With r2SCAN, we obtain for amorphous (TiO2)0.641(La2O3)0.282(HfO2)0.077 (remark: a learned potential made the glass) a static dielectric constant of 23.6. With r2SCAN, we obtain for amorphous (Al2O3)0.328(Y2O3)0.291(SiO2)0.235(TiO2)0.146 (remark: a learned potential made the glass) a formation energy of -3.361 eV/atom. Calculations on amorphous Sb50Te30Ge20 with r2SCAN with HSE06's shift (remark: a learned potential made the glass) yield a refractive index at 1550 nm of 5.578. With r2SCAN with HSE06's shift, we obtain for amorphous Si0.66Al0.34O0.58N0.83 (remark: a learned potential made the glass) a calculated Tauc gap of 4.90 eV and a refractive index at 633 nm of 1.872. Calculations on amorphous Si30In25Zn25W20 oxide with r2SCAN (remark: a learned potential made the glass) yield a static dielectric constant of 10.6. With HSE06, we obtain for amorphous Si0.8La0.2O1.48N0.28 (remark: a learned potential made the glass) a calculated gap with tail states of 5.01 eV. Calculations on amorphous Ge21Se50Te29 with r2SCAN with HSE06's shift (remark: a learned potential made the glass; this method failed a lab check: Tauc gap, between like materials) yield a calculated Tauc gap of 1.18 eV. Calculations on amorphous Ga52Si28Ge20 oxide with r2SCAN (remark: a learned potential made the glass) yield a static dielectric constant of 8.08. Calculations on amorphous C55Si25N20 (density 3.084 g/cm³) with r2SCAN+rVV10 (remark: a learned potential made the glass) yield a Young's modulus of 342 GPa, a mean coordination of 3.52, a mean bond length of 1.665 Å, a formation energy of 0.0200 eV/atom and a pressure of 9.8 GPa. Calculations on amorphous In20Ge20Sb15Se45 (at.%) with r2SCAN with HSE06's shift (remark: a learned potential made the glass; this method failed a lab check: Tauc gap, between like materials) yield a calculated Tauc gap of 0.498 eV. Calculations on amorphous Ge9S50Se41 with r2SCAN with HSE06's shift (remark: a learned potential made the glass) yield a refractive index at 1550 nm of 2.273. Calculations on amorphous Ge21Sb13Te26S40 (at.%) with r2SCAN with HSE06's shift (remark: a learned potential made the glass) yield a refractive index at 1550 nm of 3.033. Calculations on amorphous (SiO2)0.74(MgO)0.26 with a learned potential yield a density of 2.346 g/cm³, a number density of 70.46 atoms/nm³ and a mean coordination of the cations of 4.155. With r2SCAN+rVV10, we obtain for amorphous Ge50P15S35 (remark: a learned potential made the glass) a density of 3.770 g/cm³, a Young's modulus of 44.3 GPa, a mean coordination of 3.16, a mean bond length of 2.373 Å and a formation energy of -0.0535 eV/atom. With r2SCAN+rVV10, we obtain for amorphous (HfO2)0.913(Lu2O3)0.087 (remark: a learned potential made the glass) a density of 9.372 g/cm³, a Young's modulus of 146 GPa, a mean coordination of the cations of 6.36, a mean bond length of 2.127 Å and a formation energy of -3.74 eV/atom. Calculations on amorphous H45Si23C20N12 (density 2.368 g/cm³) with r2SCAN (remark: a learned potential made the glass) yield a static dielectric constant of 7.48. With r2SCAN+rVV10, we obtain for amorphous Sb35As5Se60 (remark: a learned potential made the glass) a density of 5.103 g/cm³, a Young's modulus of 16.5 GPa, a mean coordination of 2.51, a mean bond length of 2.617 Å and a formation energy of -0.171 eV/atom. Calculations on amorphous Si0.46Mg0.25Al0.23B0.06O0.98N0.42 with r2SCAN with HSE06's shift (remark: a learned potential made the glass) yield a calculated Tauc gap of 5.19 eV and a refractive index at 633 nm of 1.710. Calculations on amorphous Si17C27O6H50 (at.%, density 2.084 g/cm³) with r2SCAN with HSE06's shift (remark: a learned potential made the glass; this method failed a lab check: refractive index) yield a refractive index at 633 nm of 1.971. With r2SCAN with HSE06's shift, we obtain for amorphous (TiO2)0.906(Bi2O3)0.042(ZrO2)0.052 (remark: a learned potential made the glass) a calculated Tauc gap of 3.85 eV and a refractive index at 633 nm of 2.450. Calculations on Ni50W28B22 glass (at.%) with r2SCAN (remark: a learned potential made the glass) yield a density of 12.53 g/cm³, a mean coordination of 11.9, a mean bond length of 2.487 Å and a formation energy of -0.00697 eV/atom. Calculations on amorphous Ge18Te82 with r2SCAN with HSE06's shift (remark: a learned potential made the glass; this method failed a lab check: Tauc gap, between like materials) yield a calculated Tauc gap of 0.605 eV. With r2SCAN+rVV10, we obtain for amorphous Hf0.86Si0.14O0.8N0.8 (remark: a learned potential made the glass) a density of 9.259 g/cm³, a Young's modulus of 160 GPa, a mean coordination of the cations of 5.70, a mean bond length of 2.097 Å and a formation energy of -2.60 eV/atom. With r2SCAN with HSE06's shift, we obtain for amorphous Ge50Sb10Sn10Te30 (remark: a learned potential made the glass) a refractive index at 1550 nm of 5.141.